theta-aluminium oxide, Hf_Al center, Al site with O coordination number 6 and average bond distance 1.93 Å, supercell moment 1 μB for charge 0, 0 μB for charge -1; r2SCAN (remark: such barriers missed their lab check, and real ones can be far lower); classical barrier to electron trapping by the defect in charge state 0, from configuration-coordinate curves 0.18 eV; Marcus activation energy for electron capture by the defect in charge state 0 0.17 eV; classical hole trapping barrier from configuration-coordinate potential energy curves, defect charge -1 before capture 2.13 eV; Marcus barrier height for hole trapping at the defect with charge -1 1.98 eV
monoclinic gallia, K_Ga center, Ga site with 4 O ligands, mean bond length 1.84 Å, net spin moment 4 μB when the charge is +2 and 3 μB when it is +1, metastable geometry at charge +1; r2SCAN (remark: the same atoms are lower as another defect; the spin is unsure; one charge would lose its carrier to a band; from an extrapolated curve; such barriers missed their lab check, and real ones can be far lower); classical barrier to electron trapping by the defect in charge state +2, from configuration-coordinate curves 2.41 eV; Marcus activation energy for electron capture by the defect in charge state +2 2.35 eV
2H-aluminium nitride, Ti_Al center, total magnetic moment 1 μB for q = 0 and 2 μB for q = -1; r2SCAN (remark: such barriers missed their lab check, and real ones can be far lower); classical barrier to electron trapping by the defect in charge state 0, from configuration-coordinate curves 0.01 eV; Marcus activation energy for electron capture by the defect in charge state 0 0.01 eV
wurtzite gallium(III) nitride [P63mc], V_Ga–S_N center, total magnetic moment 2 μB for q = 0 and 1 μB for q = -1; DD-r2SCAN (remark: from an extrapolated curve; such barriers missed their lab check, and real ones can be far lower); classical barrier to electron trapping by the defect in charge state 0, from configuration-coordinate curves 0.54 eV; classical hole trapping barrier from configuration-coordinate potential energy curves, defect charge -1 before capture 0.66 eV
antiferrodistortive strontium titanium oxide, Zn_Ti center, total magnetic moment 0 μB for q = 0 and 1 μB for q = -1; HSE06 (remark: one charge is never the lowest (negative U); one vibration describes it poorly; depends on the cell's size; may include a distortion of the host itself; such barriers missed their lab check, and real ones can be far lower); classical hole trapping barrier from configuration-coordinate potential energy curves, defect charge -1 before capture 0.42 eV
wurtzite zinc(II) oxide [P63mc], Pb_Zn center, total magnetic moment 1 μB for q = +1 and 0 μB for q = 0; HISS (remark: such barriers missed their lab check, and real ones can be far lower); classical barrier to electron trapping by the defect in charge state +1, from configuration-coordinate curves 0.13 eV; Marcus activation energy for electron capture by the defect in charge state +1 0.10 eV; classical hole trapping barrier from configuration-coordinate potential energy curves, defect charge 0 before capture 0.35 eV; Marcus barrier height for hole trapping at the defect with charge 0 0.31 eV
monoclinic zirconium oxide, Sc_Zr center, total magnetic moment 1 μB for q = 0 and 0 μB for q = -1; HSE06 (remark: the same atoms are lower as another defect; the carrier changes its orbital on the way; such barriers missed their lab check, and real ones can be far lower); classical barrier to electron trapping by the defect in charge state 0, from configuration-coordinate curves 2.35 eV
ordered Hf0.5Zr0.5O2 [Pc], H_i–C_O center, O site, 2 Hf + 1 Zr neighbours at a mean 2.11 Å, net moment 1 μB at charge 0 and 0 μB at charge -1, metastable form at charge -1; HISS (remark: one charge is never the lowest (negative U); the host also self-traps holes; from an extrapolated curve; such barriers missed their lab check, and real ones can be far lower); classical hole trapping barrier from configuration-coordinate potential energy curves, defect charge -1 before capture 1.46 eV
monoclinic hafnium dioxide [P21/c], H_i–Ta_Hf center, total magnetic moment 1 μB for q = -1 and 2 μB for q = -2, metastable configuration at q = -1; r2SCAN (remark: the pair isn't bound at some charges; from an extrapolated curve; such barriers missed their lab check, and real ones can be far lower); classical barrier to electron trapping by the defect in charge state -1, from configuration-coordinate curves 0.12 eV; Marcus activation energy for electron capture by the defect in charge state -1 0.12 eV
hafnon (hafnium orthosilicate), Zn_Hf center, total magnetic moment 2 μB for q = +2 and 1 μB for q = +1; HISS (remark: the same atoms are lower as another defect; such barriers missed their lab check, and real ones can be far lower); classical hole trapping barrier from configuration-coordinate potential energy curves, defect charge +1 before capture 0.12 eV
BN [F-43m], Ni on B's site, net spin 2 μB at charge +1 and 3 μB at charge 0; r2SCAN (remark: such barriers missed their lab check, and real ones can be far lower); classical hole trapping barrier from configuration-coordinate potential energy curves, defect charge 0 before capture 0.02 eV; Marcus barrier height for hole trapping at the defect with charge 0 0.02 eV
disilicon dinitride oxide [Cmc21], Ti_Si center, total magnetic moment 1 μB for q = -1 and 2 μB for q = -2; HISS (remark: one charge is never the lowest (negative U); such barriers missed their lab check, and real ones can be far lower); classical barrier to electron trapping by the defect in charge state -1, from configuration-coordinate curves 0.06 eV; Marcus activation energy for electron capture by the defect in charge state -1 0.06 eV
rocksalt magnesia, Nb_Mg center, total magnetic moment 2 μB for q = +1 and 3 μB for q = 0; DD-r2SCAN (remark: the carrier changes its orbital on the way; such barriers missed their lab check, and real ones can be far lower); classical barrier to electron trapping by the defect in charge state +1, from configuration-coordinate curves 0.50 eV; Marcus activation energy for electron capture by the defect in charge state +1 0.51 eV
4H-carborundum, Mg_Si–B_C center, in the hh configuration (C on h, Si on h), M = 0 μB (q = +3) and 1 μB (q = +2), metastable structure at q = +2; HSE06 (remark: it has rearranged away from the named sites; the same atoms are lower as another defect; one charge is never the lowest (negative U); from an extrapolated curve; such barriers missed their lab check, and real ones can be far lower); classical barrier to electron trapping by the defect in charge state +3, from configuration-coordinate curves 1.06 eV
low quartz (silicon dioxide), K_i–C_O center, total magnetic moment 2 μB for q = +1 and 1 μB for q = 0, metastable configuration at q = +1; HISS (remark: a lower electronic state was found; one vibration describes it poorly; from an extrapolated curve; such barriers missed their lab check, and real ones can be far lower); classical hole trapping barrier from configuration-coordinate potential energy curves, defect charge 0 before capture 0.11 eV
β-trisilicon tetranitride, H_i–H_i center, total magnetic moment 0 μB for q = +2 and 1 μB for q = +1; DD-r2SCAN (remark: one charge is never the lowest (negative U); the pair isn't bound at some charges; one vibration describes it poorly; such barriers missed their lab check, and real ones can be far lower); classical hole trapping barrier from configuration-coordinate potential energy curves, defect charge +1 before capture 0.01 eV
InGaZnO4 [P2/m], interstitial O next to interstitial O, with its cations ordered, net spin 1 μB at charge +1 and 0 μB at charge 0; HISS (remark: one charge is never the lowest (negative U); the pair isn't bound at some charges; one vibration describes it poorly; the carrier changes its orbital on the way; from an extrapolated curve; such barriers missed their lab check, and real ones can be far lower); classical hole trapping barrier from configuration-coordinate potential energy curves, defect charge 0 before capture 0.02 eV
hexagonal lanthanum(III) oxide [P-3m1], C_O center, total magnetic moment 1 μB for q = +5 and 0 μB for q = +4, metastable configuration at q = +4; HSE06 (remark: one charge is never the lowest (negative U); an unsure charge correction; the host also self-traps holes; such barriers missed their lab check, and real ones can be far lower); classical hole trapping barrier from configuration-coordinate potential energy curves, defect charge +4 before capture 0.11 eV; Marcus barrier height for hole trapping at the defect with charge +4 0.14 eV
zircon-type ZrSiO4, Y_Zr center, total magnetic moment 2 μB for q = +1 and 1 μB for q = 0; HISS (remark: such barriers missed their lab check, and real ones can be far lower); classical hole trapping barrier from configuration-coordinate potential energy curves, defect charge 0 before capture 0.12 eV
bixbyite indium sesquioxide, Re_In center, In site with O coordination number 6 and average bond distance 2.19 Å, supercell moment 0 μB for charge +4, 1 μB for charge +3; HISS (remark: such barriers missed their lab check, and real ones can be far lower); classical barrier to electron trapping by the defect in charge state +4, from configuration-coordinate curves 0.85 eV; Marcus activation energy for electron capture by the defect in charge state +4 0.85 eV
elemental silicon-I, Fe_i–In_Si center, total magnetic moment 4 μB for q = +1 and 3 μB for q = 0; DD-r2SCAN (remark: from an extrapolated curve; such barriers missed their lab check, and real ones can be far lower); classical hole trapping barrier from configuration-coordinate potential energy curves, defect charge 0 before capture 0.01 eV
rutile (titania), W_Ti center, total magnetic moment 0 μB for q = +2 and 1 μB for q = +1; DD-r2SCAN (remark: depends on the cell's size; from an extrapolated curve; such barriers missed their lab check, and real ones can be far lower); classical barrier to electron trapping by the defect in charge state +2, from configuration-coordinate curves 0.07 eV; Marcus activation energy for electron capture by the defect in charge state +2 0.08 eV
diamond-cubic Ge [Fd-3m], C on Ge's site next to C on Ge's site, net spin 1 μB at charge -1 and 0 μB at charge -2; HSE06 (remark: the spin is unsure; the pair isn't bound at some charges; such barriers missed their lab check, and real ones can be far lower); classical barrier to electron trapping by the defect in charge state -1, from configuration-coordinate curves 0.00 eV; Marcus activation energy for electron capture by the defect in charge state -1 0.00 eV; Marcus barrier height for hole trapping at the defect with charge -2 0.52 eV
zinc-blende GaP [F-43m], As on Ga's site, net spin 0 μB at charge +2 and 1 μB at charge +1; r2SCAN (remark: the same atoms are lower as another defect; from an extrapolated curve; such barriers missed their lab check, and real ones can be far lower); classical barrier to electron trapping by the defect in charge state +2, from configuration-coordinate curves 1.92 eV
CuAu-I ordered InGaAs2 [P-4m2], Cr on Ga's site, net spin 3 μB at charge 0 and 4 μB at charge -1; HSE06 (remark: such barriers missed their lab check, and real ones can be far lower); classical barrier to electron trapping by the defect in charge state 0, from configuration-coordinate curves 0.01 eV; Marcus activation energy for electron capture by the defect in charge state 0 0.01 eV; Marcus barrier height for hole trapping at the defect with charge -1 0.10 eV